DFT results

Compound, Symmetry, Case, Method, Remark, Result
LaScAgGa, "F4̄3m, no. 216", -, HSE06, -, computed band-gap energy 0.0 eV
Hf₄NiSn(101), "P4/mcc, no. 124", 4.2 Å film, r²SCAN+rVV10, -, specific surface energy 1.9 J/m²
Al₇P₂As₃Sb₂, "R3m, no. 160", "neutral Al-on-As antisite defect (AlAs) (site 1 of 3), 56-atom cell, from the pure elements", PBEsol, doubtful, formation energy E_f 3.3 eV
Ni₃AuSb₈, "R3̄, no. 148", -, HSE06, -, computed band-gap energy 0.0 eV
Mg₂RhAu, "Fm3̄m, no. 225", "neutral Rh-on-Au antisite defect (RhAu), 32-atom cell", HISS, -, electronic density of states near the Fermi level (within about 0.4 eV) 0.233 states/eV per atom
Y₃CuSnSeS₆, "P1, no. 1", middle pair, r2SCAN, -, pairwise interaction energy ΔE_int (positive = repulsive) -0.018 eV
ordered Ge₀.₅Si₂.₅C(112̄0), "P3m1, no. 156", 5.0 Å film, mBEEF, doubtful: it includes the strain energy of another functional's geometry, specific surface energy 1.0 J/m²
ThTlTe₂Cl, "P1̄, no. 2", -, PBEsol, -, computed largest spacing between adjacent energy levels near the Fermi level 1.285 eV; computed occupied-unoccupied gap 1.285 eV
CsKO8BrCl, R3m, -, SevenNet-l3i5 (machine-learned potential), -, E_f -0.5 eV atom⁻¹
TiSnTaS₆, "Cm, no. 8", "neutral S vacancy (VS) (next to 2 Sn and 1 Ti), 27-atom cell, from the pure elements", optB88-vdW, doubtful: it includes the strain energy of another functional's geometry, formation energy E_f 1.1 eV
Mg₃Bi₂(0001), "R3̄c, no. 167", 14.3 Å film, r2SCAN, -, electron affinity χ 4.6 eV
Sc₂In₃AlN₆, "Cm, no. 8", "neutral Al-on-In antisite defect (AlIn) (site 2 of 3), 24-atom cell", r2SCAN, -, computed largest spacing between adjacent energy levels near the Fermi level 2.010 eV; computed occupied-unoccupied gap 2.010 eV